Within ωB97M-V/SMD//B3LYP-D4, the aqueous cleavage of the Ga-N bond of Ga(OH)2(H2O)-NHGa(OH)2(H2O) (a cluster model of GaN) by H3PO4 (3 further explicit waters, etchant at 1 mol/L, a path on which the metal first binds the new group) (remark: this method missed its lab check; includes the metal's uptake of water; the metal may hold too few waters; forms with a further bridge, which can be much lower, were left out) is found to have a ΔE_elec of the reactant complex vs. separated reactants of -107.6 kJ/mol, an Eel(intermediate) − Eel(separated reactants) with the bond intact and a new non-H2O ligand on the metal of -136.4 kJ/mol, an E_elec(TS2, Ga–N breaking and H transfer) − E_elec(separated reactants) of -54.9 kJ/mol and a product complex (PC) electronic energy relative to infinitely separated reactants of -139.0 kJ/mol.

Within ωB97M-V/SMD//B3LYP-D4, the cleavage of the Ge–Si bond by aqueous HF2⁻ in the GeH3-SiH3 cluster model of SiGe (reactants plus 3 explicit H2O, etchant conc. 1 M, direct non-adduct route) (remark: this method missed its lab check) is found to have a ΔE_elec of the reactant complex vs. separated reactants of -17.7 kJ/mol, an electronic energy of the transition state relative to the separated reactants (Ge-F forms, Ge-Si breaks and H transfer) of 118.7 kJ/mol and a product complex (PC) electronic energy relative to infinitely separated reactants of -37.8 kJ/mol.

aq. HO2⁻ oxidation of Si(OH)3-SiH3 (Si-Si bond, Si cluster model) (1 M etchant, +6 explicit H2O, multi-step oxidation) was studied in ωB97M-V/SMD//B3LYP-D4 (remark: this method missed its lab check), where its ΔE_elec of the reactant complex vs. separated reactants equals -81.6 kJ/mol, its electronic energy of transition state 1 (silicon–oxygen bond formation) referenced to the infinitely separated reactants equals -54.1 kJ/mol, its ΔEel(separated reactants → intermediate adduct) equals -68.4 kJ/mol, its electronic energy of the second transition state relative to the separated reactants (Si-O forms, Si-Si breaks, O-O breaks and H transfer) equals -34.8 kJ/mol and its product complex (PC) electronic energy relative to infinitely separated reactants equals -627.0 kJ/mol.

the cleavage of the Al–O bond by aqueous HF2⁻ in the Al(OH)F(H2O)-OAl(OH)2(H2O) cluster model of Al2O3 (3 extra explicit H2O, [etchant] = 1 M, incoming ligand coordinates to the metal first) was studied in ωB97M-V/SMD//B3LYP-D4 (remark: this method missed its lab check; includes the metal's uptake of water; the metal may hold too few waters; forms with a further bridge, which can be much lower, were left out), where its ΔE_elec of the reactant complex vs. separated reactants equals -94.7 kJ/mol, its Eel(TS1) − Eel(separated reactants) for Al–F bond formation with H transfer equals -77.4 kJ/mol, its ΔE_elec of Int1 (incoming non-aqua ligand coordinated to the metal, bond not yet cleaved) relative to infinitely separated reactants equals -160.9 kJ/mol, its E_elec of the Al–F bond-forming transition state TS2 relative to the sum of the isolated reactant energies equals -118.0 kJ/mol, its electronic energy of the second intermediate (bond intact, new non-water ligand on the metal) relative to separated reactants equals -180.2 kJ/mol and its electronic energy ΔE of the third TS (rupture of the Al–O bond) measured from the isolated reactants equals -144.8 kJ/mol.

Within ωB97M-V/SMD//B3LYP-D4, the cleavage of the Si–Ge bond by aqueous HF2⁻ in the SiH2F-GeH3 cluster model of SiGe (3 extra explicit H2O, [etchant] = 1 M, associative pathway) (remark: this method missed its lab check) is found to have a ΔE_elec of the reactant complex vs. separated reactants of -29.2 kJ/mol, an electronic energy of the first intermediate (adduct) relative to the separated reactants of -51.2 kJ/mol, an electronic energy ΔE of the second TS (rupture of the Si–Ge bond) measured from the separated reactants of -6.5 kJ/mol, an electronic energy of IM2 (bond cleaved, new group attached to the centre) with respect to the isolated reactants of -13.7 kJ/mol, an electronic energy of the third transition state relative to the separated reactants (Si-F forms and H transfer) of -13.3 kJ/mol and an electronic energy of the third intermediate relative to the separated reactants (with the bond broken and a new group on the center) of -41.3 kJ/mol.

Within ωB97M-V/SMD//B3LYP-D4, the aqueous cleavage of the Sn-O bond of Sn(OH)3-OSn(OH)2CH3 (a cluster model of a tin-oxo resist) by H2O2 (keeping its O-O bond) (3 extra explicit H2O, [etchant] = 1 M, incoming ligand coordinates to the metal first) (remark: this method missed its lab check; includes the metal's uptake of water; the metal may hold too few waters; forms with a further bridge, which can be much lower, were left out) is found to have a ΔE_elec of the reactant complex vs. separated reactants of -110.8 kJ/mol, an electronic energy of transition state 1 (tin–oxygen bond formation) referenced to the infinitely separated reactants of -79.7 kJ/mol, a ΔE_elec of Int1 (incoming non-aqua ligand coordinated to the metal, bond not yet cleaved) relative to infinitely separated reactants of -116.3 kJ/mol, an electronic energy of the second saddle point (2 H transferred) relative to the separated-reactant asymptote of -94.1 kJ/mol, an electronic energy of the second intermediate (bond intact, new non-water ligand on the metal) relative to separated reactants of -109.9 kJ/mol and an electronic energy ΔE of the third TS (rupture of the Sn–O bond) measured from the isolated reactants of -83.6 kJ/mol.

H3PO4-mediated aqueous-phase hydrolysis of the Si–N linkage in SiH-NH at one vertex of a cage-like silicon nitride cluster, Si4(NH)6, carrying H at its other vertices (3 extra explicit H2O, [etchant] = 1 M, associative pathway) was studied in ωB97M-V/SMD//B3LYP-D4 (remark: this method missed its lab check), where its ΔE_elec of the reactant complex vs. separated reactants equals -61.9 kJ/mol, its ΔEel(separated reactants → intermediate adduct) equals -79.7 kJ/mol, its E_elec(TS2, Si–N breaking and H transfer) − E_elec(separated reactants) equals -77.8 kJ/mol and its product complex (PC) electronic energy relative to infinitely separated reactants equals -178.8 kJ/mol.

the aqueous cleavage of the Si-C bond of Si(OH)3-CH=CH2 (a cluster model of a low-k film, as made or after a plasma) by OH⁻ (3 further explicit waters, etchant at 1 mol/L, associative path) was studied in ωB97M-V/SMD//B3LYP-D4 (remark: this method missed its lab check), where its ΔE_elec of the reactant complex vs. separated reactants equals -80.4 kJ/mol, its electronic energy of transition state 1 (silicon–oxygen bond formation) referenced to the infinitely separated reactants equals -27.7 kJ/mol, its ΔEel(separated reactants → intermediate adduct) equals -55.8 kJ/mol, its E_elec(TS2, Si–C breaking and H transfer) − E_elec(separated reactants) equals 26.9 kJ/mol and its product complex (PC) electronic energy relative to infinitely separated reactants equals -166.0 kJ/mol.

Within ωB97M-V/SMD//B3LYP-D4, NH3-assisted hydrolysis of the Si–N bond in the silicon nitride cluster model Si(NH2)3-NHSiH3 in aqueous solution (3 extra explicit H2O, [etchant] = 1 M, associative pathway) (remark: this method missed its lab check) is found to have a ΔE_elec of the reactant complex vs. separated reactants of -45.6 kJ/mol, an Eel(TS1) − Eel(separated reactants) for Si–O bond formation with H transfer of -5.3 kJ/mol, a ΔEel(separated reactants → intermediate adduct) of -18.5 kJ/mol, an E_elec(TS2, Si–N breaking and H transfer) − E_elec(separated reactants) of 8.8 kJ/mol and a product complex (PC) electronic energy relative to infinitely separated reactants of -99.3 kJ/mol.

the aqueous cleavage of the Si-Si bond of SiF-Si across the dimer of a nine-atom cage cut from Si(100) and capped with H (a cluster model of silicon) by HF (3 further explicit waters, etchant at 1 mol/L, associative path) was studied in ωB97M-V/SMD//B3LYP-D4 (remark: this method missed its lab check), where its ΔE_elec of the reactant complex vs. separated reactants equals -22.1 kJ/mol, its Eel(TS1) − Eel(separated reactants) for Si–F bond formation with H transfer equals -2.9 kJ/mol, its electronic energy of the first intermediate (adduct) relative to the separated reactants equals -9.8 kJ/mol, its E_elec of the Si–Si cleavage transition state TS2 relative to the sum of the isolated reactant energies equals 12.7 kJ/mol, its electronic energy of IM2 (bond cleaved, new group attached to the centre) with respect to the isolated reactants equals 8.5 kJ/mol and its ΔE(TS3, H transfer) relative to isolated reactants equals 16.6 kJ/mol.

the aqueous cleavage of the Ga-As bond of GaCl2(H2O)-AsH2 (a cluster model of GaAs) by HCl (3 further explicit waters, etchant at 1 mol/L, its parts already together, a path on which the metal first binds the new group) was studied in ωB97M-V/SMD//B3LYP-D4 (remark: this method missed its lab check; includes the metal's uptake of water; the metal may hold too few waters), where its ΔE_elec of the reactant complex vs. separated reactants equals -48.0 kJ/mol, its electronic energy of transition state 1 (gallium–chlorine bond formation) referenced to the infinitely separated reactants equals -20.1 kJ/mol, its ΔE_elec of Int1 (incoming non-aqua ligand coordinated to the metal, bond not yet cleaved) relative to infinitely separated reactants equals -67.2 kJ/mol, its ΔE_elec of the H-transfer transition state TS2 vs. separated reactants equals -12.6 kJ/mol, its electronic energy of the second intermediate (bond intact, new non-water ligand on the metal) relative to separated reactants equals -45.1 kJ/mol and its electronic energy ΔE of the third TS (rupture of the Ga–As bond) measured from the isolated reactants equals -48.5 kJ/mol.

the aqueous cleavage of the Si-N bond of Si(NH2)F2-NHSiH3 (a cluster model of silicon nitride) by HF (3 further explicit waters, etchant at 1 mol/L, associative path) was studied in ωB97M-V/SMD//B3LYP-D4 (remark: this method missed its lab check), where its ΔE_elec of the reactant complex vs. separated reactants equals -28.5 kJ/mol, its electronic energy of TS1 (Si–F bond formation and 4 H transfers) relative to the separated reactants equals -18.8 kJ/mol, its electronic energy of the first intermediate (adduct) relative to the separated reactants equals -116.1 kJ/mol, its E_elec of the Si–O bond-forming transition state TS2 relative to the sum of the isolated reactant energies equals -86.2 kJ/mol, its relative electronic energy of the second intermediate (adduct, separated reactants set to zero) equals -108.5 kJ/mol and its electronic energy of TS3 (3 H transfers) relative to the separated reactants equals -80.4 kJ/mol.

the aqueous cleavage of the Ge-Ge bond of Ge(GeH3)2F-GeH3 (a cluster model of germanium) by OH⁻ (3 further explicit waters, etchant at 1 mol/L) was studied in ωB97M-V/SMD//B3LYP-D4 (remark: this method missed its lab check), where its ΔE_elec of the reactant complex vs. separated reactants equals -36.1 kJ/mol and its product complex (PC) electronic energy relative to infinitely separated reactants equals -51.8 kJ/mol.

Within ωB97M-V/SMD//B3LYP-D4, HF attack on a Si(OH)3-NHBH2 cluster representing SiBN with Si–N bond rupture in aqueous medium (3 extra explicit H2O, [etchant] = 1 M, associative pathway) (remark: this method missed its lab check) is found to have a ΔE_elec of the reactant complex vs. separated reactants of -34.5 kJ/mol, an Eel(TS1) − Eel(separated reactants) for Si–F bond formation with H transfer of -1.8 kJ/mol, a ΔEel(separated reactants → intermediate adduct) of -31.3 kJ/mol, an E_elec(TS2, Si–N breaking and H transfer) − E_elec(separated reactants) of 10.7 kJ/mol and a product complex (PC) electronic energy relative to infinitely separated reactants of -102.1 kJ/mol.

the reaction of the OH⁻ ion with Si(GeH3)F2-H (a cluster model of SiGe) in water that breaks the Si-H bond (3 extra explicit H2O, [etchant] = 1 M, associative pathway) was studied in ωB97M-V/SMD//B3LYP-D4 (remark: this method missed its lab check), where its ΔE_elec of the reactant complex vs. separated reactants equals -21.0 kJ/mol, its electronic energy of the first intermediate (adduct) relative to the separated reactants equals -133.3 kJ/mol, its electronic energy ΔE of the second TS (rupture of the Si–H bond) measured from the separated reactants equals -45.0 kJ/mol, its electronic energy of IM2 (bond cleaved, new group attached to the centre) with respect to the isolated reactants equals -41.1 kJ/mol, its electronic energy of TS3 (2 H transfers) relative to the separated reactants equals -35.3 kJ/mol and its product complex (PC) electronic energy relative to infinitely separated reactants equals -196.8 kJ/mol.

Within ωB97M-V/SMD//B3LYP-D4, the hydrolysis of the Ge–Cl bond of Ge(OH)3-Cl in water (+3 explicit H2O, pure H2O, associative) (remark: this method missed its lab check) is found to have a ΔE_elec of the reactant complex vs. separated reactants of -43.8 kJ/mol, an electronic energy of transition state 1 (germanium–oxygen bond formation) referenced to the infinitely separated reactants of -29.1 kJ/mol, an electronic energy of the first intermediate (adduct) relative to the separated reactants of -44.5 kJ/mol, a ΔE_elec of the H-transfer transition state TS2 vs. separated reactants of -36.4 kJ/mol, a relative electronic energy of the second intermediate (adduct, separated reactants set to zero) of -37.9 kJ/mol and an electronic energy ΔE of the third TS (rupture of the Ge–Cl bond) measured from the isolated reactants of -33.5 kJ/mol.

Ge–H bond cleavage in the germanium cluster model GeH(GeH3)2-H by HF2⁻ in aqueous solution (reactants plus 4 explicit H2O, etchant conc. 1 M, direct non-adduct route) was studied in ωB97M-V/SMD//B3LYP-D4 (remark: this method missed its lab check), where its ΔE_elec of the reactant complex vs. separated reactants equals -25.0 kJ/mol, its electronic energy of the transition state relative to the separated reactants (Ge-F forms, Ge-H breaks and H transfer) equals 86.6 kJ/mol and its product complex (PC) electronic energy relative to infinitely separated reactants equals -13.8 kJ/mol.

Within ωB97M-V/SMD//B3LYP-D4, the aqueous cleavage of the Si-O bond of Si(CH(CH3)2)(OH)2-OSiH3 (a cluster model of a low-k film or a silane's monolayer) by acid hydrolysis with H3O⁺ (3 further explicit waters, etchant at 1 mol/L, associative path) (remark: this method missed its lab check; probably too high, as the hydronium must stay beside the bond) is found to have a ΔE_elec of the reactant complex vs. separated reactants of -40.3 kJ/mol, an electronic energy of TS1 (Si–O bond formation and 2 H transfers) relative to the separated reactants of 20.9 kJ/mol, a ΔEel(separated reactants → intermediate adduct) of 18.8 kJ/mol, an E_elec(TS2, Si–O breaking and H transfer) − E_elec(separated reactants) of 26.0 kJ/mol and a product complex (PC) electronic energy relative to infinitely separated reactants of -21.4 kJ/mol.

the Si(OH)3-OSi(OH)3 + OH⁻ + N(CH3)4⁺ reaction (aqueous, Si-O cleavage, SiO2 cluster model) (with 3 extra water molecules treated explicitly, 1 mol L⁻¹ preassembled etchant, via an associative pathway) was studied in ωB97M-V/SMD//B3LYP-D4 (remark: this method missed its lab check), where its ΔE_elec of the reactant complex vs. separated reactants equals -117.0 kJ/mol, its electronic energy of TS1 (Si–O bond formation and 2 H transfers) relative to the separated reactants equals -56.3 kJ/mol, its ΔEel(separated reactants → intermediate adduct) equals -103.3 kJ/mol, its electronic energy ΔE of the second TS (rupture of the Si–O bond) measured from the separated reactants equals -77.9 kJ/mol and its product complex (PC) electronic energy relative to infinitely separated reactants equals -104.5 kJ/mol.

Within ωB97M-V/SMD//B3LYP-D4, the hydrolysis of the Si–H bond of Si(OH)3-H in water (+3 explicit H2O, pure H2O, associative) (remark: this method missed its lab check) is found to have a ΔE_elec of the reactant complex vs. separated reactants of -43.0 kJ/mol, an electronic energy of TS1 (Si–O bond formation and 2 H transfers) relative to the separated reactants of 34.8 kJ/mol, a ΔEel(separated reactants → intermediate adduct) of 25.3 kJ/mol, an Eel(TS2, Si–H breaking and H transfer) − Eel(separated reactants) of 58.0 kJ/mol and a product complex (PC) electronic energy relative to infinitely separated reactants of -98.6 kJ/mol.

Within ωB97M-V/SMD//B3LYP-D4, Si–O bond cleavage in Si(OH)2F-OSiH3 (a cluster model of SiO2) by HF together with H3O⁺ in aqueous solution (with 3 extra water molecules treated explicitly, 1 mol L⁻¹ preassembled etchant, via an associative pathway) (remark: this method missed its lab check) is found to have a ΔE_elec of the reactant complex vs. separated reactants of -39.6 kJ/mol, an Eel(TS1) − Eel(separated reactants) for Si–F bond formation with H transfer of -19.6 kJ/mol, an electronic energy of the first intermediate (adduct) relative to the separated reactants of -58.2 kJ/mol, a ΔE_elec of the H-transfer transition state TS2 vs. separated reactants of -37.7 kJ/mol, a relative electronic energy of the second intermediate (adduct, separated reactants set to zero) of -43.8 kJ/mol and an electronic energy ΔE of the third TS (rupture of the Si–O bond) measured from the isolated reactants of -34.3 kJ/mol.

the aqueous etch step in which acetic acid breaks the Al-O bond of the Al2O3 model cluster Al(OH)2(H2O)-OAl(OH)2(H2O) (3 extra explicit H2O, [etchant] = 1 M, incoming ligand coordinates to the metal first) was studied in ωB97M-V/SMD//B3LYP-D4 (remark: this method missed its lab check; includes the metal's uptake of water; the metal may hold too few waters; forms with a further bridge, which can be much lower, were left out), where its ΔE_elec of the reactant complex vs. separated reactants equals -79.8 kJ/mol, its Eel(TS1) − Eel(separated reactants) for Al–O bond formation with H transfer equals -68.2 kJ/mol, its Eel(intermediate) − Eel(separated reactants) with the bond intact and a new non-H2O ligand on the metal equals -119.3 kJ/mol, its electronic energy ΔE of the second TS (rupture of the Al–O bond) measured from the separated reactants equals -59.1 kJ/mol and its product complex (PC) electronic energy relative to infinitely separated reactants equals -78.6 kJ/mol.

Within ωB97M-V/SMD//B3LYP-D4, H2PO4⁻-induced Si–O bond scission in Si(CH3)3–OSiH3 (low-k OSG cluster model) in aqueous solution (reactants plus 3 explicit H2O, etchant conc. 1 M, direct non-adduct route) (remark: this method missed its lab check) is found to have a ΔE_elec of the reactant complex vs. separated reactants of -32.5 kJ/mol, an electronic energy of the transition state relative to the separated reactants (Si-O forms and Si-O breaks) of 54.5 kJ/mol and a product complex (PC) electronic energy relative to infinitely separated reactants of -40.7 kJ/mol.

Within ωB97M-V/SMD//B3LYP-D4, wet-chemical oxidation by aqueous HO2⁻ of the Ge-H bond in GeH(GeH3)2-H (cluster model for germanium) (2 additional explicit water molecules, 1 M etchant, single-step oxidation) (remark: this method missed its lab check) is found to have a ΔE_elec of the reactant complex vs. separated reactants of -25.2 kJ/mol and a product complex (PC) electronic energy relative to infinitely separated reactants of -386.0 kJ/mol.